DFT-PBEsol run on Fe3CoPdPt (P2/m), 1 + 1 superlattice finished: E_form = -0.1 eV/atom
SCAN run on BaLaLuO2 (P4/mmm), 1 + 1 superlattice finished: theoretical Eg = 0.0 eV